First-principles data

[V(NH₃)(OH)(H₂O)₄]²⁺ in aqueous solution, six-coordinate octahedral, total spin 1
functional: B3LYP-D4/C-PCM with 12 explicit outer waters
average bond distance between vanadium and ammine nitrogen: 2.135 Å
V–O(H) bond length (avg.): 1.886 Å
d_avg(V–OH₂): 2.074 Å
number of H-bonds donated to outer-shell waters: 10
H-bond count with outer waters (solute as acceptor): 3

aqueous [V(NH3)(H2O)5]²⁺, octahedral, quartet
functional: B3LYP-D4/C-PCM with 12 explicit outer waters
average bond distance between vanadium and ammine nitrogen: 2.201 Å
d_avg(V–OH₂): 2.175 Å
number of H-bonds donated to outer-shell waters: 10
H-bond count with outer waters (solute as acceptor): 2